{"formula": "Hg2GeO4", "sg": "Fddd", "xc": "HSE06", "calculated bandgap energy [eV]": 2.48}
{"formula": "SrBaNCl", "sg": "R3m, #160", "xc": "PBEsol", "calculated bandgap energy [eV]": 1.46}
{"formula": "Ta-Nb compound TaNb3", "sg": "P2/m, #10", "xc": "LDA", "calculated bandgap energy [eV]": 0.00}
{"formula": "Pt-Cu compound Pt3Cu", "sg": "I4/mmm, #139", "xc": "HSE03", "calculated bandgap energy [eV]": 0.00}
{"formula": "Sc-Pt-Ag compound Sc2PtAg", "sg": "P4/mmm, #123", "xc": "MS2", "calculated bandgap energy [eV]": 0.00}
{"formula": "Ti2WS5Te", "sg": "P3m1, #156", "case": "lattice fixed to that of WMo2S5Te", "xc": "PBEsol", "calculated bandgap energy [eV]": 0.00}
{"formula": "NbMoN (niobium molybdenum nitride)", "sg": "P4/nmm, #129", "case": "(001) biaxial strain, ε∥ = +2%, ε⊥ = 0", "xc": "HSE06", "calculated bandgap energy [eV]": 0.00}
{"formula": "Ta-Mo compound TaMo3", "sg": "P2/m, #10", "xc": "HSE06", "calculated bandgap energy [eV]": 0.00}